## SrMgRh4 in F-43m, neutral O interstitial, 24-atom cell, from the pure elements
DFT (r2SCAN) results
defect formation energy: -1.9 eV

## cesium hexafluoroiridate(IV) (Cs₂IrF₆) in No. 225
DFT-PBEsol results
mean density of states in a window of roughly ±0.4 eV centred on EF: 0.589 states/eV per atom
spin polarization near EF: -58.26 %
maximum site-projected spin moment: 0.554 Bohr magnetons

## Sr₃CoC₃N₃ in No. 176, (0001)-oriented surface, 5.3 Å film
GAM results
CBM depth below vacuum: 2.1 eV

## RuSnSe in No. 14, (100)-oriented surface, 11.8 Å film
DFT (r2SCAN) results
E_vac − E_VBM: 4.0 eV

## TiPt6Ga in P4/mmm, neutral Pt vacancy (next to 8 Pt and 4 Ti), 32-atom cell
DFT (r2SCAN) results
mean density of states in a window of roughly ±0.4 eV centred on EF: 0.459 states/eV per atom

## MgZrPdCu in No. 216, (110)-oriented surface, 11.3 Å film
DFT-PBEsol results
surface formation energy: 1.5 J m-2

## TiMnSe4 in C2/m
r2SCAN+rVV10 results
volume per atom: 22 Å³ per atom

## HfPd₆Al in No. 123, zinc-on-palladium substitution (next to 4 Hf and 8 Pd), 1 in 24
DFT (r2SCAN) results
remark: doubtful
substitution energy E_sub: -0.1 eV

## RhSb₃S₈ in No. 166
HSE06+D3(BJ) results
remark: doubtful: it includes the strain energy of another functional's geometry
formation energy per atom: -0.4 eV/atom

## HfZr₂Pd in No. 123
vdW-DF-cx results
mean density of states in a window of roughly ±0.4 eV centred on EF: 0.922 states/eV per atom

## hexagonal perovskite Ba₅Ta₄O₁₅
hybrid DFT (HSE06) results
formation energy per atom: -3.1 eV/atom

## Hg₃STe₂ in No. 5, selenium-on-sulfur substitution, 11.1% Se
hybrid DFT (HSE06) results
cell length a: 7.875 angstrom
unit-cell edge length b: 4.822 angstrom
c-axis lattice parameter: 10.18 angstrom
mean dopant-site bond length (CN = 2): 2.491 angstrom
lattice volume change on a per-atom basis: 0.452 %

## Ca₈As₄BrClI₂ in No. 10
hybrid DFT (HSE06) results
formation energy per atom: -1.7 eV/atom

## HfRuNiSi₂ in No. 119, (100)-oriented surface, 5.7 Å film
hybrid DFT (HSE06) results
mean density of states in a window of roughly ±0.2 eV centred on EF: 0.540 states/eV per atom

## Tl₂PdBr₄ in No. 123, neutral thallium antisite on the palladium site, 28-atom cell
hybrid DFT (HSE06) results
remark: doubtful
calculated largest Eg near the Fermi energy: 0.837 eV

## SrMgH4 in Cmc21, La substituting for Sr, 1 in 8
DFT-PBEsol results
substitution energy E_sub: 0.4 eV